Task: estimate the r2SCAN result for Al1 Nb1 O4 [P2/c].
Answer: magnetic moment 0.0 μB/atom

Q: What does r2SCAN give for stannite Cu₂CdGeTe₄?
A: The magnetic moment is 0.0 μB/atom.

Q: What does r2SCAN give for D024 ZrPt₃?
A: The magnetic moment is 0.0 μB/atom.

Task: estimate the r2SCAN result for B1 La6 N3 O6 [Cmc2₁].
Answer: magnetic moment 0.0 μB/atom

Q: What does r2SCAN+rVV10 give for In1 Li1 Mg1 [P6₃/mmc]?
A: The magnetic moment is 0.0 μB/atom.

Q: What does r2SCAN give for Li2ZrTeO6 [R3]?
A: The magnetic moment is 0.0 μB/atom.

Q: What does HSE06 give for B2 Cr1 O6 Y1 [R-3] (remark: the magnetic order is undecided)?
A: The magnetic moment is 0.0 μB/atom.

Q: What does r2SCAN give for Al1 N1 O1 Zn1 [Pca2₁]?
A: The magnetic moment is 0.0 μB/atom.

Q: What does r2SCAN+rVV10 give for O4 Pb1 Zr1 [Cmmm]?
A: The magnetic moment is 0.0 μB/atom.

Task: estimate the r2SCAN result for Hf3AlC2 MAX phase [P63/mmc].
Answer: magnetic moment 0.0 μB/atom

Q: What does r2SCAN give for As3 Ni1 V2 [C2/m]?
A: The magnetic moment is 0.0 μB/atom.

As measured, F6 Mn1 Zn1 (R-3) has a saturation moment per atom of 0.359 μB (LiSbF6 type, 4.2 K, magnetization vs 1/H).
Q: What does r2SCAN+U give for F6 Mn1 Zn1 [R-3]?
A: The magnetic moment is 0.4 μB/atom.

Task: estimate the r2SCAN result for Pt1 Ti1 [P-3m1].
Answer: magnetic moment 0.0 μB/atom

Q: What does r2SCAN+U give for Li3Ni4SbO8 [C2/m]?
A: The magnetic moment is 0.2 μB/atom.

Q: What does PBEsol give for HgBiSb [Cm]?
A: The magnetic moment is 0.0 μB/atom.

Task: estimate the r2SCAN+rVV10 result for Nb2CAs MAX phase [P63/mmc].
Answer: magnetic moment 0.0 μB/atom

Q: What does PBEsol give for N6 Ta5 [P6₃/mcm]?
A: The magnetic moment is 0.0 μB/atom.

Task: estimate the r2SCAN result for Ir1 O1 Sc3 [Cmcm].
Answer: magnetic moment 0.0 μB/atom

Task: estimate the r2SCAN+rVV10 result for Hf1 Te3 [P2₁/m].
Answer: magnetic moment 0.0 μB/atom

Task: estimate the r2SCAN result for K1 S2 Sm1 [R-3m] (remark: 4f moments left out).
Answer: magnetic moment 0.0 μB/atom

Task: estimate the r2SCAN result for Ti4CrBi2 [I4/mcm].
Answer: magnetic moment 0.0 μB/atom

Task: estimate the r2SCAN+rVV10 result for Rb1 Sn1 Te2 [I4/mcm].
Answer: magnetic moment 0.0 μB/atom

Task: estimate the r2SCAN result for PaCo12B6 [R-3m].
Answer: magnetic moment 0.5 μB/atom

Task: estimate the r2SCAN result for KPaO3 [Pm-3m].
Answer: magnetic moment 0.0 μB/atom